{"compound": "O vacancy plus H close to the interface between Al2O3 and the (0001) face of GaN", "system": "1.1 Å deep in a-Al2O3 on N-face GaN (000-1), interface 2", "method": "HSE06", "remark": "one site in one model; the passivant doesn't stay bonded at the defect; its depth differs with its charge; this method missed its lab check", "isotropic Al-27 hyperfine coupling of the atom with the most spin (charge state +2) [MHz]": 399.8}